| Compound | Symmetry | System | Theory | Ti-site substitutional solution enthalpy of Cr [eV] | Enthalpy of solution of Cr substituting for Ti at the solubility limit [eV] | ΔV per Cr-for-Ti substitution [Å3] |
|---|---|---|---|---|---|---|
| rhombohedral Ti5Al2C3 | R-3m | dilute Cr impurity | PBEsol | 0.36 | 0.40 | -5.7 |